Compound	System	Functional	Remark	Segregation energy from a substitutional site in bulk NiAl (negative if bound) [eV]
Ta substituting for Al at the Σ5 (310)[001] symmetric tilt grain boundary in CsCl-type NiAl	substituting on the most open Al site, one solute atom per 0.78 nm²	r2SCAN meta-GGA	not checked against measurements	-0.39